trigonal Pb$_3$Sn$_3$S$_2$Se$_4$ in P$\bar{3}$m1, trigonal, +2.25% uniaxial strain along [1-100] by SG4 → theoretical E$_{gap}$ 0.00 eV